First-principles data

[DFT-r2SCAN] Ba2IrCuGa6 (R-3m) (remark: metallic, and in good metals electrons carry most of the heat): bulk/shear modulus ratio = 2.28, longitudinal wave speed cL = 3.97 km/s, transverse speed of sound = 2.09 km/s, Debye sound velocity vD = 2.34 km/s, θ_Debye = 248 K, lower limit of lattice thermal conductivity = 0.58 W/m-K
[r2SCAN + SOC] monoclinic C13H16N2O9 (P21): VB spin splitting = 0.00 meV, spin splitting ΔCB = 0.00 meV